Computed values

* amorphous TiO2, one Ne atom, at one cell's bottleneck, in a ring of 7 Ti and 7 O atoms, centred 1.62 Å from the nearest atom of the undisturbed glass, closest contact Ne to O 2.18 Å: transition-state theory on r²SCAN+rVV10 (remark: not checked against measurements; a learned potential made the glass; bonds of the glass change; the barrier is only a lower bound for its path; uncertain by an order of magnitude or more; a real film may be far more permeable) log10 of the permeability in mol/(m s Pa) (that cell's, dilute gas, 25 °C) -47.6, log10 of the permeability in mol/(m s Pa) (that cell's, dilute gas, 200 °C) -35.2, log10 of the permeability in mol/(m s Pa) (that cell's, dilute gas, 400 °C) -28.9
* the gas-phase reaction MoOCl4 + SiCl(OSiH3)3 → Mo(OSi(OSiH3)3)Cl5, second reactant: a molecular model of a chloride; surface modeled: silica: ωB97X-D3(BJ) activation entropy at 298 K and 1 bar (from separated reactants, singlet path) -231.0 J/(mol K), zero-point contribution to the activation enthalpy (from separated reactants, singlet path) 4.9 kJ/mol
* bare TiN(100) slab, MoF6 adsorbed on a full inhibitor layer of aniline (bound by aniline → C6H6N* + ½ H2; 4.5 per nm²), less one molecule per cell,, in-plane cell area 1.78 nm²: r²SCAN+rVV10 (remark: not checked against measurements; it binds more strongly between the inhibitors; the adsorbed precursor is ionized, so this holds only at about one per cell) molecular adsorption energy (negative if bound) -1.53 eV
* CH3CH2CH3 adsorbed on Si-terminated TaSi2(10-12): r²SCAN+rVV10//rev-vdW-DF2 (remark: the same calculation in rev-vdW-DF2 missed its lab check) adsorption energy (negative if bound) -0.33 eV, formation energy (against CH4(g) and H2(g)) 1.18 eV
* clean (110) facet of W, reaction Hf(NEtMe)4 → C12H31HfN4* + H* (by C-H scission; Hf(NEtMe)4 = tetrakis(ethylmethylamido)hafnium) at a full inhibitor layer of bis(dimethylamino)dimethylsilane (bound by SiMe2(NMe2)2 → SiC4H12N* + C2H6N*; 1.3 per nm²), less one molecule per cell,, surface cell area 1.48 nm², p = 10 Pa: transition-state theory on optB88-vdW//r²SCAN+rVV10 (remark: not checked against measurements; with estimated vibrations) Arrhenius activation energy of the reaction from the adsorbed state (250 °C) 0.42 eV, log10 of the rate constant of the reaction from the adsorbed state in s⁻¹ (250 °C) 9.0, log10 of the reverse rate constant in s⁻¹ (250 °C) 3.3, log10 of the reaction probability per collision (250 °C) 0.0
* amorphous In-Ga oxide (In:Ga = 3:1), 108 O atoms, defect-free, quenched sample 3: HSE06 on r²SCAN geometries (remark: such values missed their lab check; a learned potential made the glass) mean size of the quadrupole coupling C_Q of ¹⁷O (over all) 3.68 MHz, mean size of the quadrupole coupling C_Q of ¹⁷O (over the 52 bonded to 3 metals) 4.84 MHz, mean size of the quadrupole coupling C_Q of ¹⁷O (over the 56 bonded to 4 metals) 2.60 MHz
* gas-phase dissociative electron attachment e⁻ + SiMe2(NMe2)2 → SiMe2(NMe2)⁻ + NMe2: PBE0-D3(BJ)//ωB97X-D3(BJ) (remark: not checked against measurements) thermochemical threshold energy at 0 K 3.18 eV
* adlayer of RuCp on Al-terminated RuAl(100), slab cell with a surface area of 1.07 nm²: optB88-vdW//rev-vdW-DF2 (remark: not checked against measurements) mean formation energy per adsorbate (0.9 per nm², against Ru(s), CH4(g) and H2(g)) 4.68 eV, mean formation energy per adsorbate (1.9 per nm², against Ru(s), CH4(g) and H2(g)) 4.61 eV, mean formation energy per adsorbate (2.8 per nm², against Ru(s), CH4(g) and H2(g)) 4.59 eV, mean formation energy per adsorbate (3.7 per nm², against Ru(s), CH4(g) and H2(g)) 4.94 eV
* the aqueous equilibrium [Ba(H2O)9]²⁺ + C2O4²⁻ ⇌ [Ba(C2O4)(H2O)8] + H2O, ligand, in any protonation state: oxalate: r²SCAN-D4/SMD//B3LYP-D4 with 12 explicit outer waters (remark: the same calculation in ωB97M-V/SMD missed its lab check; the method's mean absolute error on like measurements is 1.9 log units) log10 of the binding constant at 25 °C 3.0
* cubic boron arsenide, Ti incorporated on the B sublattice, charge 0, spin moment 1 μ_B, Ti off-site after relaxation, vacancy–interstitial-like geometry, n_def = 1×10^20 cm^-3: HSE06 (partly with r²SCAN force constants) + T-matrix and Boltzmann transport (remark: the same calculation in r2SCAN missed its lab check; leaves out scattering by the defect's spin or reorientation; rough, as its electronic state depends on the k-points) mean phonon-defect scattering rate from the mass change alone (1.5 THz) 0.056 ns⁻¹, mean phonon-defect scattering rate from the mass change alone (2 THz) 0.20 ns⁻¹, mean phonon-defect scattering rate from the mass change alone (3 THz) 1.4 ns⁻¹, mean phonon-defect scattering rate from the mass change alone (4 THz) 9.2 ns⁻¹, mean phonon-defect scattering rate from the mass change alone (6 THz) 13 ns⁻¹, mean phonon-defect scattering rate from the mass change alone (8 THz) 4.7 ns⁻¹
* the fcc Rh(111) / 12.4 N atoms per nm² / fcc Rh(111) junction, listed from the bottom up, close-packed rows parallel, the two leads twinned: r2SCAN (remark: an idealized interface) net Bader charge per area of the N -10.0 e/nm²
* amorphous InGaZnO4 with 6.9 OH per nm², O atom (bonded to H and C, and to Ga of the surface; donating an H bond to O) of intact adsorbed MeOH, coverage 0.86 per nm²: r²SCAN+rVV10 (remark: one small patch, and a learned potential made the glass; the surface is metastable, as it has a lower form; at best metastable, as a reacted form is lower) bond length O-H 0.99 Å, bond length O-C 1.43 Å, bond length O-Ga (to the surface) 2.14 Å, hydrogen-bond length from H to its acceptor (donated to O) 1.63 Å, height above the adsorbate-free surface's top heavy atom -0.2 Å
* gas-phase reaction Si(NMe2)3(NEtMe) → Si(NMe2)2(NEtMe) + NMe2: a collision-limit estimate on PBE0-D3(BJ) (remark: not checked against measurements) log10 of an upper bound on the high-pressure rate constant in s⁻¹ (200 °C) -22.1, log10 of an upper bound on the high-pressure rate constant in s⁻¹ (300 °C) -14.6, log10 of an upper bound on the high-pressure rate constant in s⁻¹ (400 °C) -9.4
* gaseous WO2Cl⁻, singlet, anion of: chlorodioxotungsten: r²SCAN-D4//ωB97X-D3(BJ) electronic energy of the triplet relative to the singlet 0.39 eV
* the reaction Mo(CH2CHCH2)Cp(CO)2* → MoCp(CO)2* + CH2CHCH2* on Mo(110) precovered with 1.7 (Cp) per nm², 1.75 nm² cell: harmonic transition-state theory on optB88-vdW//rev-vdW-DF2 (remark: the same calculation in rev-vdW-DF2 missed its lab check on clean surfaces' barriers; no saddle, as the path falls straight to the products; may be too fast, as any rise to the separated fragments isn't counted) log10 of the reaction probability per collision from the gas (300 °C, if the layer doesn't block it) 0.0
* substitutional F at the O site in a-InGaZnO with In:Ga:Zn = 1:3:6, where the host O had bonds of 1.84 Å to Ga and 1.99, 2.01 and 2.07 Å to Zn, Fermi level at the bottom of the conduction band, with respect to 1/2 F2 and 1/2 O2: r2SCAN (remark: a learned potential made the glass; not checked against measurements; one site in one model) formation energy (charge +1) -0.84 eV
* wurtzite-type AlN doped with titanium on 8.33% of the cation sites and carbon on 8.33% of the anion sites, stress-free, Al44Ti4C4N44 SQS supercell, one configuration: r²SCAN+rVV10 volume per cation site 21.21 Å³, c/a ratio 1.586, mean internal parameter u 0.3843
* the gas-phase dissociative electron attachment e⁻ + LaMeCl2 → LaMeCl⁻ + Cl: r²SCAN-D4//ωB97X-D3(BJ) (remark: not checked against measurements) thermochemical threshold energy at 0 K 4.31 eV
* amorphous Ga-Zn-O with Ga:Zn = 1:2, metal with the most spin at an O vacancy (charge +1): r2SCAN (remark: not checked against measurements; a learned potential made the glass; this method's Ga and In couplings were 30 to 70% too small in two measured radicals; the isotropic part lacks core polarization; such forms are almost never the stable ones; some sites may ionize in a larger cell) isotropic ⁶⁹Ga hyperfine coupling (mean over 18 sites where that is Ga) 1701 MHz, isotropic ⁶⁹Ga hyperfine coupling (lowest of 18 sites where that is Ga) 816 MHz, isotropic ⁶⁹Ga hyperfine coupling (highest of 18 sites where that is Ga) 3578 MHz, scatter (1σ) of the isotropic ⁶⁹Ga hyperfine coupling (over 18 sites where that is Ga) 643 MHz, isotropic ⁶⁹Ga hyperfine coupling (mean over the 13 sites where it's bonded to 3 O) 1661 MHz, isotropic ⁶⁹Ga hyperfine coupling (mean over the 5 sites where it's bonded to 4 O) 1804 MHz
* 4H-SiC(000-1) surface covered with H atoms, reaction SiH3(g) + H* → SiH4(g) (abstraction by a radical) at a surface C atom, A_cell = 0.98 nm²: transition-state theory on RPBE//r²SCAN+rVV10 (remark: r2SCAN+rVV10 missed its lab check on barriers) log10 of the rate of crossing the barrier in s⁻¹ (from the gas at 1 Torr, per free site, 1100 °C) 2.4, log10 of the rate of crossing the barrier in s⁻¹ (from the gas at 1 Torr, per free site, 1350 °C) 2.8, log10 of the rate of crossing the barrier in s⁻¹ (from the gas at 1 Torr, per free site, 1600 °C) 3.2
* an isolated pair of neutral Mg and V atoms, lowest electronic state found: scalar-relativistic r²SCAN highest occupied orbital energy (1.6 Å apart) -3.18 eV, highest occupied orbital energy (1.8 Å apart) -2.87 eV, highest occupied orbital energy (2 Å apart) -2.69 eV, highest occupied orbital energy (2.2 Å apart) -3.62 eV, highest occupied orbital energy (2.4 Å apart) -3.65 eV, highest occupied orbital energy (2.6 Å apart) -3.57 eV
* a-SiO2 (4.1 OH/nm²), loss peak (mostly the O-H stretch of hydrogen-bonded OH bonded to Si) in the infrared difference spectrum (after less before, reacting groups only, field normal to the surface, 20 cm-1 line width) of the step O-H* + SiMe3(NMe2) → O-SiMe2(NMe2)* + CH4, 1.5 nm² per periodic cell: r²SCAN+rVV10 (remark: not checked against measurements; one small patch, and a learned potential made the glass; noisy force constants; the product may have lower forms) infrared intensity lost (per cell, as that of one line of the same height) 12 km/mol
* initially adsorbate-free monoclinic HfO2(001) (restructured, HF uptake of 2.8 molecules nm⁻²), reaction HF(g) → HF(surface, split or whole), 1.05 nm² slab cell: r²SCAN+rVV10 (remark: not checked against measurements; a rebuilt layer, which a real surface needn't reach) mean reaction energy (from zero up to this coverage) -2.56 eV, mean reaction energy (from 0.9 per nm² up to this coverage) -2.40 eV
* amorphous In-Ga-Zn-O (In:Ga:Zn = 5:1:6), Zn atom (neighbours O at 1.94, 1.97, 2.07 and 2.42 Å; H at 1.64 Å; nearest metal Zn at 2.93 Å; 1.64 Å from the defect) at an O vacancy holding one H (charge +1; as H on metal; the missing O was bonded to 1 In and 3 Zn; nearest metals Zn at 1.8 Å, In at 2.1 Å, Zn at 2.4 Å, Zn at 2.4 Å and In at 3.6 Å): HSE06 ΔSCF on r²SCAN geometries (remark: not checked against measurements; a learned potential made the glass; without the cell's charged background, about 0.2 eV higher per unit of positive charge) core-level Zn 2p binding-energy shift (relative to its element's mean in the defect-free film) 0.05 eV
* bare Co(0001), surface Co atom (bonded to 9 Co, and to I of the adsorbate; 0.1 Å above the adsorbate-free surface's top heavy atom; one of 3 alike) beside reacted EtI (split into C2H5 (on Co) and I (on Co)), coverage 1.19 per nm²: PBEsol ΔSCF on r²SCAN+rVV10 geometries (remark: its lab check passed, but had no case like this; other products may be lower; about the mean of a spin-split line) core-level Co 2p3/2 binding-energy shift (relative to the substrate's own line) -0.20 eV
* tetragonal (P42/nmc) ZrO2:Mn with Mn at a cation-site fraction of 9.38% and compensating V_O at an O-site fraction of 4.69%, stress-free, Zr29Mn3O61 SQS supercell, one configuration: HSE06 on r²SCAN+rVV10 geometries (remark: not checked against measurements; an electronic state is unsure) computed band gap (counting any defect levels) 3.70 eV
* clean (110) face of GaSb, reaction N (adatom) + Sb (top layer) → N (top layer) + Sb (adatom) (an adatom's exchange into the top layer), in-plane supercell area 1.58 nm²: transition-state theory on HSE06-D3(BJ)//r²SCAN+rVV10 (remark: not checked against measurements; other bonds change too) log10 of the rate constant of crossing the barrier in s⁻¹ (400 °C) 7.8, log10 of the rate constant of crossing the barrier in s⁻¹ (550 °C) 8.6, log10 of the rate constant of crossing the barrier in s⁻¹ (700 °C) 9.2
* gas-phase DEA channel TaO(OH) + e⁻ → TaO + OH⁻: B2GP-PLYP-D3(BJ)//ωB97X-D3(BJ) (remark: not checked against measurements) thermochemical threshold energy at 0 K 3.21 eV
* amorphous In-Ga-Zn-O (In:Ga:Zn = 3:1:2), H that isn't a hydroxyl's at interstitial H (charge 0; with a neutral H atom or a hole on O): r2SCAN (remark: a learned potential made the glass; such forms are almost never the stable ones; most sites ionize in HSE06) isotropic ¹H hyperfine coupling (mean over 9 sites) 788 MHz, isotropic ¹H hyperfine coupling (lowest of 9 sites) 326 MHz, isotropic ¹H hyperfine coupling (highest of 9 sites) 1289 MHz, scatter (1σ) of the isotropic ¹H hyperfine coupling (over 9 sites) 310 MHz, isotropic ¹H hyperfine coupling (mean over the 3 sites where it's bonded to 1 In and 1 Zn) 683 MHz, isotropic ¹H hyperfine coupling (mean over the 3 sites where it's bonded to 2 Zn) 661 MHz
* cation-anion co-doped m-ZrO2 (P21/c), V on 12.5% of cation sites, N on 6.25% of anion sites, stress-free, Zr28V4O60N4 SQS supercell, one configuration: PBEsol mean static permittivity (at fixed strain) 22.4, lowest principal static permittivity (at fixed strain) 18.1, middle principal static permittivity (at fixed strain) 24.3, highest principal static permittivity (at fixed strain) 24.8
* zinc blende indium(III) arsenide, Sb incorporated on the In sublattice, 1E20 defects/cc, defect charge +2, free-carrier scattering off: PBEsol (partly with r²SCAN force constants) + T-matrix and Boltzmann transport (remark: the same calculation in r2SCAN missed its lab check on dopants that give free carriers; the defect's scattering is probably a little low; the host's gap nearly or wholly closes in this functional) mean phonon-defect scattering rate from the force-constant change alone (0.5 THz) 0.014 ns⁻¹, mean phonon-defect scattering rate from the force-constant change alone (1 THz) 1.2 ns⁻¹, mean phonon-defect scattering rate from the force-constant change alone (1.5 THz) 50 ns⁻¹, mean phonon-defect scattering rate from the force-constant change alone (2 THz) 40 ns⁻¹
* sinoite (disilicon dinitride oxide), O antisite on the N site, charge -2, spin 1/2, about C1 symmetry, nucleus: Si with 2 O at 1.66 to 1.78 Å and 2 N at 1.80 to 1.82 Å, with the most spin: DD-PBE0 on HSE06 geometries (remark: this charge is never the stable one; the isotropic part lacks core polarization) isotropic ²⁹Si hyperfine coupling a -542 MHz, axial ²⁹Si hyperfine coupling b (A∥ = a + 2b) -29.3 MHz